Simulation summary

compound & space group & case & theory & remark & E$_{surf}$ [J/m^2] \\
\hline
MoSi2C3 & Imm2 & (010) surface, 9.6 Å film & r²SCAN & doubtful: it includes the strain energy of another functional's geometry & 1.73 \\